Computed values

| formula | space group | case | functional | result | lab value |
|---|---|---|---|---|---|
| CuGa$_{3}$Y | I4mm, No. 107 | - | r²SCAN | ρ 6.84 g/cm3; energy above the lowest-energy combination of other phases -20 meV atom⁻¹; cohesive energy E$_{c}$ 3.85 eV/atom; electronic density of states at the Fermi level N(E$_{F}$) 0.24 per eV per atom | - |
| Al$_{3}$Ni$_{2}$RuY$_{3}$ | P-62m, No. 189 | - | r²SCAN | ρ 5.63 g/cm3; energy above the lowest-energy combination of other phases 49 meV atom⁻¹; cohesive energy E$_{c}$ 4.86 eV/atom; electronic density of states at the Fermi level N(E$_{F}$) 0.74 per eV per atom | - |
| AlCo$_{5}$Mn$_{4}$ | P4/mmm, No. 123 | - | r²SCAN | ρ 7.80 g/cm3; energy above the lowest-energy combination of other phases 64 meV atom⁻¹; cohesive energy E$_{c}$ 4.21 eV/atom; electronic density of states at the Fermi level N(E$_{F}$) 0.67 per eV per atom | - |
| MnOSc$_{3}$ | Pm-3m, No. 221 | - | r²SCAN | ρ 3.97 g/cm3; energy above the lowest-energy combination of other phases 3 meV atom⁻¹; cohesive energy E$_{c}$ 4.96 eV/atom; electronic density of states at the Fermi level N(E$_{F}$) 0.87 per eV per atom | - |
| Rb3LuNb2O8 | P-3m1 | - | r²SCAN | ρ 4.82 g/cm3; energy above the lowest-energy combination of other phases -3 meV atom⁻¹; cohesive energy E$_{c}$ 5.84 eV/atom | - |
| Mg$_{2}$NZr$_{2}$ | P-3m1, No. 164 | - | r²SCAN | ρ 4.28 g/cm3; energy above the lowest-energy combination of other phases 25 meV atom⁻¹; cohesive energy E$_{c}$ 4.72 eV/atom; electronic density of states at the Fermi level N(E$_{F}$) 0.47 per eV per atom | - |
| PZr$_{3}$ | Cmcm, No. 63 | - | r²SCAN | ρ 6.32 g/cm3; energy above the lowest-energy combination of other phases 29 meV atom⁻¹; cohesive energy E$_{c}$ 6.03 eV/atom; electronic density of states at the Fermi level N(E$_{F}$) 0.75 per eV per atom | - |
| N$_{2}$Sc$_{3}$ | R-3m, No. 166 | - | rev-vdW-DF2 | ρ 3.84 g/cm3; energy above the lowest-energy combination of other phases 38 meV atom⁻¹; electronic density of states at the Fermi level N(E$_{F}$) 0.62 per eV per atom | - |
| Al$_{2}$Mg$_{5}$Te$_{8}$ | I-4m2, No. 119 | - | r2SCAN+rVV10 | ρ 4.04 g/cm3; energy above the lowest-energy combination of other phases 30 meV atom⁻¹; cohesive energy E$_{c}$ 3.28 eV/atom | - |
| Hf$_{2}$O$_{3}$Zr | P-62m, No. 189 | - | r²SCAN | ρ 10.89 g/cm3; energy above the lowest-energy combination of other phases 44 meV atom⁻¹; cohesive energy E$_{c}$ 7.33 eV/atom | - |
| AlB$_{8}$C$_{2}$Sc$_{5}$W$_{2}$ | P-6m2, No. 187 | - | r2SCAN+rVV10 | ρ 6.19 g/cm3; energy above the lowest-energy combination of other phases 41 meV atom⁻¹; cohesive energy E$_{c}$ 6.71 eV/atom; electronic density of states at the Fermi level N(E$_{F}$) 0.41 per eV per atom | - |
| C15 HfV2 | Fd-3m | no spin | r²SCAN | ρ 9.61 g/cm3; cohesive energy E$_{c}$ 5.17 eV/atom; electronic density of states at the Fermi level N(E$_{F}$) 2.508 per eV per atom | HfV2 (Laves C15, Fd-3m): density 9.3 g/cm³ |
| alumotantite (aluminum tantalate) | - | - | r²SCAN | ρ 7.52 g/cm3; energy above the lowest-energy combination of other phases -27 meV atom⁻¹; cohesive energy E$_{c}$ 7.03 eV/atom | density 7.47 g/cm³ (alumotantite) |
| BeCo$_{2}$Si | Fm-3m, No. 225 | - | r²SCAN | ρ 6.86 g/cm3; energy above the lowest-energy combination of other phases -53 meV atom⁻¹; cohesive energy E$_{c}$ 4.96 eV/atom; electronic density of states at the Fermi level N(E$_{F}$) 0.28 per eV per atom | - |
| Al$_{2}$Co$_{7}$Fe$_{11}$ | P-4m2, No. 115 | - | r²SCAN | ρ 7.84 g/cm3; energy above the lowest-energy combination of other phases 23 meV atom⁻¹; cohesive energy E$_{c}$ 4.79 eV/atom; electronic density of states at the Fermi level N(E$_{F}$) 0.33 per eV per atom | - |
| La$_{2}$O$_{7}$Y$_{2}$ | P-3m1, No. 164 | - | r²SCAN | ρ 5.73 g/cm3; energy above the lowest-energy combination of other phases 135 meV atom⁻¹; cohesive energy E$_{c}$ 6.61 eV/atom | - |
| diniobium nitride (Nb$_{2}$N) | P-3m1, No. 164 | nonmagnetic calculation | r²SCAN | ρ 8.08 g/cm3; cohesive energy E$_{c}$ 6.80 eV/atom; electronic density of states at the Fermi level N(E$_{F}$) 0.398 per eV per atom | Nb2N (phase not stated): density 8.33 g/cm³ (300 K, 32.4 at.% N, nitrided powder) |
| B$_{2}$IrMg$_{2}$ | P4/mbm, No. 127 | - | GGA-PBEsol | ρ 7.44 g/cm3; energy above the lowest-energy combination of other phases 190 meV atom⁻¹; electronic density of states at the Fermi level N(E$_{F}$) 0.41 per eV per atom | - |
| β-Si3N4 | P63/m | - | r2SCAN+rVV10 | ρ 3.21 g/cm3; energy above the lowest-energy combination of other phases -517 meV atom⁻¹; cohesive energy E$_{c}$ 6.14 eV/atom | density 3.187 g/cm³ (β, calculated from lattice constants); Si3N4 (hexagonal): cohesive energy 5.93 eV per atom (atomization energy from thermochemical data at 298 K) |
| HfMg$_{2}$N$_{2}$ | P-3m1, No. 164 | - | vdW-DF-cx | ρ 6.32 g/cm3; energy above the lowest-energy combination of other phases 91 meV atom⁻¹; electronic density of states at the Fermi level N(E$_{F}$) 0.21 per eV per atom | - |
| titanium dioxide(B) | - | - | r²SCAN | ρ 3.72 g/cm3; energy above the lowest-energy combination of other phases -149 meV atom⁻¹; cohesive energy E$_{c}$ 6.78 eV/atom | density 3.73 g/cm³ (TiO2(B), monoclinic); TiO2 (phase not stated): cohesive energy 456 kcal/mol, or 6.59 eV per atom (total bonding energy per mole of formula units) |
| BiScHf2O8 | Imm2 | - | r²SCAN | ρ 8.02 g/cm3; cohesive energy E$_{c}$ 6.41 eV/atom | - |
| MnP-type nickel monosilicide | Pnma, No. 62 | - | r²SCAN | ρ 6.06 g/cm3; energy above the lowest-energy combination of other phases -28 meV atom⁻¹; cohesive energy E$_{c}$ 5.14 eV/atom; electronic density of states at the Fermi level N(E$_{F}$) 0.25 per eV per atom | density 5.86 g/cm³ (B31 (MnP type)) |
| Co$_{2}$O$_{4}$Sr | Pnma, No. 62 | - | GGA-PBEsol | ρ 6.50 g/cm3; energy above the lowest-energy combination of other phases 95 meV atom⁻¹ | - |
| Cs$_{3}$Ge$_{9}$Na | P4, No. 75 | - | r²SCAN | ρ 3.44 g/cm3; energy above the lowest-energy combination of other phases 80 meV atom⁻¹; cohesive energy E$_{c}$ 3.04 eV/atom | - |
| C$_{9}$CsNi$_{3}$ThY$_{3}$ | Pmn2$_{1}$, No. 31 | - | r²SCAN | ρ 5.89 g/cm3; energy above the lowest-energy combination of other phases 84 meV atom⁻¹; cohesive energy E$_{c}$ 6.27 eV/atom; electronic density of states at the Fermi level N(E$_{F}$) 0.35 per eV per atom | - |
| niobium nitride (NbN) | P-62m, No. 189 | - | r²SCAN | ρ 7.75 g/cm3; energy above the lowest-energy combination of other phases -103 meV atom⁻¹; cohesive energy E$_{c}$ 6.95 eV/atom; electronic density of states at the Fermi level N(E$_{F}$) 0.12 per eV per atom | NbN (hexagonal): density 8.4 g/cm³; NbN (phase not stated): cohesive energy 347 kcal/mol |
| BeZn2P2 | I41/amd | - | r²SCAN | ρ 4.06 g/cm3; energy above the lowest-energy combination of other phases 30 meV atom⁻¹; cohesive energy E$_{c}$ 2.97 eV/atom | - |
| B$_{18}$Os$_{2}$Re$_{4}$Sc$_{2}$Ti$_{13}$ | Cmmm, No. 65 | - | GGA-PBEsol | ρ 8.26 g/cm3; energy above the lowest-energy combination of other phases 53 meV atom⁻¹; electronic density of states at the Fermi level N(E$_{F}$) 0.32 per eV per atom | - |
| PbHfO4 | P2/c | - | r²SCAN | ρ 9.57 g/cm3; energy above the lowest-energy combination of other phases 27 meV atom⁻¹; cohesive energy E$_{c}$ 5.78 eV/atom | - |
| BiSc$_{2}$ | P4/nmm, No. 129 | - | r2SCAN+rVV10 | ρ 6.82 g/cm3; energy above the lowest-energy combination of other phases -28 meV atom⁻¹; cohesive energy E$_{c}$ 4.34 eV/atom; electronic density of states at the Fermi level N(E$_{F}$) 0.63 per eV per atom | - |
| TaReOsAl | F-43m | - | r²SCAN | ρ 16.12 g/cm3; energy above the lowest-energy combination of other phases 105 meV atom⁻¹; cohesive energy E$_{c}$ 7.25 eV/atom; electronic density of states at the Fermi level N(E$_{F}$) 0.57 per eV per atom | - |